Task: estimate the MACE-MPA-0 (machine-learned potential) result for the (010) surface of Ga3InN4 (Cm) (5.0 Å film).
Answer: surface energy 1.44 J/m²

Q: What does DFT (PBEsol) give for a (11-20)-oriented surface of NiZnInBi (No. 156) (film 8.6 angstroms in thickness)?
A: The surface energy is 0.84 J/m².

Q: What does DFT (PBEsol) give for a (100)-oriented surface of Mg2SnSiN4 (No. 82) (film 9.4 angstroms in thickness)?
A: The surface energy is 2.90 J/m².

Q: What does PET-OMAD-S (machine-learned potential) give for a (11-20)-oriented surface of ordered Mg0.2Zn0.8Te (No. 160) (film 8.8 angstroms in thickness)?
A: The surface energy is 0.30 J/m².